Calculated properties

marcasite FeTe2 [Pnnm], (110) surface, 11.9 Å film by RPBE (remark: doubtful) -> DOS near E_F (about ±0.2 eV) 0.841 states/eV per atom
bcc Fe [Im-3m], (001) surface, 18.4 Å film by GGA-PBE -> mean nearest-neighbor separation 2.448 Å, vertical distance between the film's topmost and bottommost nuclei 17.04 Å, shortest interatomic distance d_min 2.439 Å